{"compound": "SiH2I2* → SiH2I* + I* on the Si-terminated CoSi2(111) surface with 1.8 PF3/nm² preadsorbed", "system": "slab area 1.12 × 10⁻¹⁴ cm² per cell", "method": "harmonic transition-state theory on RPBE//rev-vdW-DF2", "remark": "the reactant is unbound in this method, so this means little", "log10(kf/s⁻¹) at 200 °C": 5.8, "log10(kf/s⁻¹) at 300 °C": 6.9, "log10(kf/s⁻¹) at 400 °C": 7.7}
{"compound": "lone Zr adatom at a square-microfaceted A step on Ni(111)", "method": "r2SCAN+rVV10", "remark": "this method missed its lab check on barriers", "Ed on the upper terrace (hop mechanism) [eV]": 0.067, "step-edge diffusion barrier (hopping along the step's foot) [eV]": 0.150, "activation energy for hopping down over the step edge, starting at the upper edge [eV]": 0.837, "Ehrlich–Schwoebel barrier for hopping (step-descent saddle energy minus terrace saddle energy) [eV]": 1.131, "Ea for step descent by exchange (initial state at the upper step edge) [eV]": 0.251, "EES (exchange), descent saddle relative to terrace saddle [eV]": 0.545}
{"compound": "gaseous ZrCpF", "system": "name: (cyclopentadienyl)fluorozirconium", "method": "binary-encounter-Bethe (BEB) theory on G0W0 levels//ωB97X-D3(BJ)", "remark": "not checked against measurements", "σ_max (total electron-impact ionization) [Å²]": 18.6, "electron energy at the ionization cross section maximum [eV]": 72}
{"compound": "decomposition of adsorbed AlH to Al and H adatoms over aluminum-terminated NiAl(100)", "method": "rev-vdW-DF2", "remark": "this method missed its lab check", "ETS − EIS, with the adsorbed reactant as initial state [eV]": 0.42}
{"compound": "monoclinic (P21/c) ZrO2 with Sr on 6.25% of the cation sites and compensating vacancies on 3.12% of the O sites", "system": "clamped to the polar phase's (001) plane at 0% biaxial strain, in its own lowest orientation, one quasi-random Zr30Sr2O62 cell", "method": "DFT-PBEsol", "remark": "not checked against measurements", "energy relative to the polar o-phase (Pca2_1) film [meV per formula unit]": -8.8}
{"compound": "orthorhombic perovskite ZrPbO3", "space_group": "Pbam, #55", "system": "sodium replacing lead (Na_Pb), 4h lattice site, first shell of 8 O atoms, mean neighbour separation 2.73 Å", "method": "DFT-r2SCAN", "QTAIM charge of the Na atom with the defect in the -1 charge state [e]": 0.90}
{"compound": "β-Si3N4 (0001) surface with NH2 and NH densities of 6.0 and 6.0 nm⁻², respectively", "system": "reaction N-H* + SiHCl3 → N-SiHCl2* + HCl (first ligand exchange), slab model with a 1.50 nm² lateral cell", "method": "transition-state theory on ωB97M-V//r2SCAN+rVV10", "remark": "r2SCAN+rVV10 missed its lab check on barriers; a lower path may exist", "log10(k/s⁻¹) from the adsorbed state at 100 °C": 5.1, "log10(k/s⁻¹) from the adsorbed state at 200 °C": 6.5}
{"compound": "cubic perovskite TiSrO3", "system": "erbium replacing titanium (Er_Ti)", "method": "DD-RSH-CAM", "remark": "set by a bond between the host's own atoms, which hardly bind the guest; this method missed its lab check; 4f levels left out", "trap level Et − Ev (+1/-1) [eV]": 1.11, "trap depth Ec − Et (+1/-1) [eV]": 3.16}
{"compound": "low-cristobalite SiO2(101) carrying 4.9 single (Q³) SiOH groups per 100 Å²", "system": "reaction O-H* + SiMe4 → O-SiMe3* + CH4 (first ligand exchange), simulation box cross-sectional area: 1.63 nm2", "method": "HSE06-D3(BJ)//r2SCAN+rVV10 with a ωB97M-V cluster correction", "remark": "not checked against measurements", "ΔE_ads of the pre-reaction complex (negative when bound) [eV]": -0.47, "reaction energy with reactants and products at infinite separation [eV]": -1.67, "net energy change for adsorption plus surface reaction, starting from separated reactants and excluding product desorption [eV]": -1.86, "desorption energy E_des of the gaseous product [eV]": 0.19}
{"compound": "monoclinic HfO2", "space_group": "P21/c, #14", "system": "iron interstitial defect (Fe_i), total magnetic moment 3 μB for q = +1 and 2 μB for q = 0", "method": "DD-r2SCAN", "trap level Et − Ev (+1/0) [eV]": 5.28, "donor ionization energy (+1/0) [eV]": 1.30}
{"compound": "magnesium- and antimony-doped TiO2 anatase (4 Mg and 8 Sb in place of titanium in 12 formula units)", "system": "most stable configuration found, fully relaxed cell", "method": "DFT-PBEsol", "remark": "the same calculation in r2SCAN+rVV10 missed its lab check; these methods wrongly put other TiO2 phases below rutile", "total energy with respect to the rutile phase [meV per formula unit]": 318.8}
{"compound": "β-Ga2O3", "system": "lithium–zirconium complex (Li_Ga–Zr_Ga), charge -1, on the Ga site with 6 O at 1.94 to 2.07 Å, atom: O with 1 Ga at 1.81 Å, 1 Zr at 1.94 Å and 1 Li at 2.14 Å, 1.9 Å from the defect", "method": "r2SCAN ΔSCF", "remark": "such values missed their lab check", "O 1s XPS chemical shift vs. the equivalent site in the defect-free crystal [eV]": -0.72, "ΔEB(O 1s) relative to the perfect-crystal O site average [eV]": -0.94, "O 1s initial-state CLS vs. the equivalent site in defect-free bulk [eV]": -0.65, "final-state term of the O 1s CLS (referenced to the equivalent site in the defect-free bulk) [eV]": -0.07}
{"compound": "2H-MoTe2 (space group P63/mmc) with I replacing 2.08% of the Te atoms (5.4×10²⁰ cm⁻³)", "system": "bulk layered structure, periodically repeated neutral impurities, r2SCAN+rVV10 lattice of the pure host, spin-orbit coupling not included", "method": "LAK on r2SCAN+rVV10 geometries", "remark": "not checked against measurements", "number of conduction-band electrons per donor": 1}
{"compound": "first intermediate in the aqueous cleavage of the Si-Si bond of SiH(OH)-SiH2 in the ring SiH(OH)(SiH2)4 (a cluster model of amorphous silicon) by OH⁻", "system": "3 further explicit waters, etchant at 1 mol/L, associative path; at this point: adduct", "method": "B3LYP-D4/C-PCM", "length of the Si–Si bond to the leaving group [Å]": 2.355}
{"compound": "wurtzite AlN(0001) film sandwiched between two Pt(111) electrodes under short-circuit boundary conditions", "system": "8 cation planes thick, fcc Pt strained to fit the film, abrupt single-domain model, with 1/3 N added for each outermost cation at its top interface, polarized toward the top interface, planes counted from the interface that the polarization points away from", "method": "r2SCAN+rVV10", "remark": "not checked against measurements; an electrode reconstructed", "mean Bader charge per cation in cation plane 1 [e]": 2.40, "mean Bader charge per cation in cation plane 2 [e]": 2.40, "mean Bader charge per cation in cation plane 3 [e]": 2.40, "mean Bader charge per cation in cation plane 4 [e]": 2.40, "mean Bader charge per cation in cation plane 5 [e]": 2.40, "mean Bader charge per cation in cation plane 6 [e]": 2.40}
{"compound": "reaction CoCp(CO)2* → CoCp(CO)* + CO* on Co/Si-terminated CoSi(100) precovered with 2.6 N(CH3)2 per nm²", "system": "slab area 1.56 × 10⁻¹⁴ cm² per cell", "method": "harmonic transition-state theory on RPBE//rev-vdW-DF2", "remark": "no saddle, as the path falls straight to the products; may be too fast, as any rise to the separated fragments isn't counted", "log10 γ (reaction probability per gas-phase collision with the surface, no blocking by the layer, 300 °C)": -12.2}